Computed values

* Co at an Al site of the [1̄11] Σ7 (321) symmetric tilt grain boundary in RuAl with the CsCl structure, 1 solute atom per 1.00 nm²: DFT-r2SCAN (remark: not checked against measurements) lowest segregation energy, referenced to a substitutional site in bulk RuAl (negative values favour segregation) -0.22 eV